Cd4S3Cl2 (I-4m2) by r²SCAN+rVV10 → density 4.42 g/cm³, cohesive energy 2.85 eV/atom
hexagonal Nb3Se4 (P6_3/m, #176) by r²SCAN → density 6.41 g/cm³, energy above competing phases -48 meV/atom, cohesive energy 5.23 eV/atom, states at Fermi level 0.46 per eV per atom
rhombohedral LiNiF6 (R-3, #148) by r²SCAN+U+rVV10 → density 3.70 g/cm³, energy above competing phases 95 meV/atom, states at Fermi level 0.59 per eV per atom
tetragonal Ba5Ir6B6 (I4/mmm, #139) by r²SCAN+rVV10 → density 8.30 g/cm³, cohesive energy 6.06 eV/atom, states at Fermi level 0.392 per eV per atom
monoclinic BaAg8S5 (P2_1/m, #11) by r²SCAN+rVV10 → density 6.75 g/cm³, energy above competing phases -18 meV/atom, cohesive energy 3.54 eV/atom
Sr2Pt2In (C2/c) by r²SCAN+rVV10 → density 9.12 g/cm³, energy above competing phases -37 meV/atom, cohesive energy 4.65 eV/atom, states at Fermi level 0.34 per eV per atom
orthorhombic Y2NiSi3 (Fddd, #70) by r²SCAN → density 4.81 g/cm³, energy above competing phases -24 meV/atom, cohesive energy 5.39 eV/atom, states at Fermi level 0.40 per eV per atom
orthorhombic ZrIr2Pd2 (Cmmm, #65) by r²SCAN → density 14.73 g/cm³, cohesive energy 6.27 eV/atom, states at Fermi level 0.54 per eV per atom
orthorhombic KYHfS4 (Cmcm, #63) by r²SCAN → density 3.89 g/cm³, energy above competing phases 73 meV/atom, cohesive energy 5.27 eV/atom
tetragonal BaRuO4 (I4_1/a, #88) by r²SCAN → density 5.01 g/cm³, energy above competing phases 8 meV/atom, cohesive energy 5.09 eV/atom
orthorhombic KCuCO3 (Ibca, #73) by r²SCAN → density 3.37 g/cm³, energy above competing phases 16 meV/atom, cohesive energy 4.94 eV/atom
monoclinic Sc3Mo8N16 (P2/m, #10) by r²SCAN → density 6.59 g/cm³, energy above competing phases 93 meV/atom, cohesive energy 5.83 eV/atom, states at Fermi level 0.17 per eV per atom